Computed values

H-transfer step from adsorbed CH<sub>3</sub>C(O)CHC(CH<sub>2</sub>)O to the Ru(10-11) surface, CH<sub>3</sub>C(O)CHC(CH<sub>2</sub>)O* → CH<sub>2</sub>C(O)CHC(CH<sub>2</sub>)O* + H* | harmonic transition-state theory on RPBE//rev-vdW-DF2 | log10 of the forward rate constant in s⁻¹ (200 °C) 9.2 | log10 of the forward rate constant in s⁻¹ (300 °C) 9.8 | log10 of the forward rate constant in s⁻¹ (400 °C) 10.3 | log10 of the backward rate constant in s⁻¹ (300 °C, per site at unit coverages) 6.8
subsurface interstitial B under the ferromagnetic Co(0001) surface, 2.1 B atoms/nm², most stable site up to 2.15 Å deep | rev-vdW-DF2 | largest displacement of a host atom 1.02 Å | strain energy of the host lattice 1.58 eV
β-Si<sub>3</sub>N<sub>4</sub>(10-10), surface coverage 4.5 NH<sub>2</sub> nm⁻² and 4.5 NH nm⁻², reaction N-H* + HfCl4 → N-HfCl3* + HCl (first ligand exchange), 1.32 nm² slab cell | RPBE//r2SCAN+rVV10 (remark: not checked against measurements) | adsorption energy before reaction (negative if bound) -0.81 eV | reaction energy (from the separated reactants to the separated products) 0.41 eV | reaction energy (from the separated reactants to the separated products, at the best site found) 0.30 eV | reaction energy (from the separated reactants to the adsorbed products, before desorption) -0.47 eV | desorption energy of the gaseous product 0.88 eV
N<sub>2</sub> on the (111) surface of copper | detailed balance with unit sticking on rev-vdW-DF2 (remark: this method missed its lab check on binding energies) | log10 of the desorption rate constant in s⁻¹ (200 °C) 12.5 | log10 of the desorption rate constant in s⁻¹ (300 °C) 12.5 | log10 of the desorption rate constant in s⁻¹ (400 °C) 12.4
Si(100)-(2×1), with one F on each dimer atom, etch step F2(g) → F (on a further Si and a further Si) + F (on a further Si), with the surface's Si-Si parted (the first reaction of F2 near the Si-O back bond of (*O)2(*SiF)SiF; O inserted in two of its back bonds), 1.18 nm² cell | RPBE//r2SCAN+rVV10 (remark: not checked against measurements) | adsorption energy before reaction (negative if bound) 0.12 eV | reaction energy (from the separated reactants to the product) -4.87 eV
isolated slab with 6 metal-atom layers built from bulk antipolar Pbca Hf<sub>0.5</sub>Zr<sub>0.5</sub>O<sub>2</sub> in the (001) orientation, indexed on a 10.0 × 5.2 × 5.1 Å cell, Hf and Zr in alternate planes, in-plane lattice relaxed, with areas as cut, bare | r2SCAN+rVV10 (remark: not checked against measurements) | surface energy (mean of both faces) 2.13 J/m2 | energy relative to the bulk monoclinic (P21/c) phase 603.1 meV per cation | energy of the crystal that it was cut from relative to the bulk monoclinic (P21/c) phase 22.0 meV per cation | magnitude of the difference between its faces' vacuum levels 0.00 eV
layered hexagonal (held flat) Al0.67Sc0.33N with compensating vacancies on 2.08% of the cation sites and compensating vacancies on 2.08% of the N sites, stress-free, one quasi-random Al31Sc16N47 cell | HSE06 on r2SCAN+rVV10 geometries (remark: not checked against measurements) | highest filled level relative to the wurtzite phase's (aligned at the anions) 0.55 eV | lowest empty level relative to the wurtzite phase's (aligned at the anions) 0.20 eV
gaseous ZrCl2(NHtBu), name: (tert-butylamido)dichlorozirconium | ωB97M-V//ωB97X-D3(BJ) (remark: not checked against measurements) | adiabatic electron affinity 0.86 eV
[Ti(C<sub>6</sub>H<sub>5</sub>O<sub>7</sub>)(OH)<sub>3</sub>]²⁻(aq), distorted octahedral, singlet, ligand bound by 1 alcohol O and 2 carboxyl O, protonated at carboxyl O; ligand, in any protonation state: citrate | B3LYP-D4/C-PCM with no outer waters | bond length from Ti to the ligand's alcohol O 1.979 Å | shortest bond length from Ti to the ligand's carboxyl O 2.131 Å | longest bond length from Ti to the ligand's carboxyl O 2.136 Å | shortest bond length from Ti to hydroxide 1.869 Å | longest bond length from Ti to hydroxide 1.879 Å
the reaction CH3CO* → CH3C* + O* on Ir(211) | r2SCAN+rVV10//rev-vdW-DF2 (remark: the same calculation in rev-vdW-DF2 missed its lab check) | activation barrier from the adsorbed reactant 1.19 eV
isolated MgO(110) slab of 10 cation planes built from the B1 (Fm-3m) phase, (2×2) cell, 2 HF(ads)/50 Å² on each side | r2SCAN+rVV10 (remark: not checked against measurements) | spacing between cation layers 1 and 2 (counted from the surface, mean of both faces) 1.441 Å | spacing between cation layers 2 and 3 (counted from the surface, mean of both faces) 1.496 Å | spacing between cation layers 3 and 4 (counted from the surface, mean of both faces) 1.480 Å | spacing between cation layers 4 and 5 (counted from the surface, mean of both faces) 1.480 Å | spacing between cation layers 5 and 6 (counted from the surface, mean of both faces) 1.483 Å
the first intermediate in the aqueous cleavage of the Si-N bond of SiF3-N(SiH3)2 (a cluster model of silicon nitride) by H3PO4, 3 further explicit waters, etchant at 1 mol/L, associative path; at this point: adduct | B3LYP-D4/C-PCM | Si-N distance (bond to the leaving group) 1.728 Å | Si-O distance (new bond) 1.696 Å | angle between the new bond and the bond to the leaving group 122 degrees
gaseous SeS, name: selenium monosulfide | binary-encounter-Bethe (BEB) theory on Hartree-Fock orbitals with an ωB97M-V threshold (remark: not checked against measurements) | total electron-impact ionization cross section at 70 eV 7.74 Å² | total electron-impact ionization cross section at 100 eV 7.13 Å² | total electron-impact ionization cross section at 200 eV 5.23 Å² | total electron-impact ionization cross section at 500 eV 2.89 Å² | total electron-impact ionization cross section at 1000 eV 1.70 Å²
ion-pair process e⁻ + Rh(SiH<sub>3</sub>)(CO) → [Rh(SiH<sub>3</sub>)]⁻ + [CO]⁺ + e⁻ (gas phase) | PBE0-D3(BJ)//ωB97X-D3(BJ) (remark: not checked against measurements) | thermochemical threshold energy at 0 K 14.84 eV
gas-phase dissociative ionization e⁻ + MoCl(PMe3) → MoCl⁺ + PMe3 + 2 e⁻ | PBE0-D3(BJ)//ωB97X-D3(BJ) (remark: not checked against measurements) | thermochemical threshold energy at 0 K 9.89 eV
O/TiSi(210) (atomic adlayer, Si-terminated substrate, b < c < a), simulation cell of 0.97 nm² in the surface plane | rev-vdW-DF2 (remark: the surface itself rearranges) | work function (10.3 per nm²) 5.31 eV | mean Bader charge per adsorbate (10.3 per nm²) -1.42 e | work function (12.3 per nm²) 5.39 eV | mean Bader charge per adsorbate (12.3 per nm²) -1.45 e | work function (14.4 per nm²) 5.51 eV | mean Bader charge per adsorbate (14.4 per nm²) -1.41 e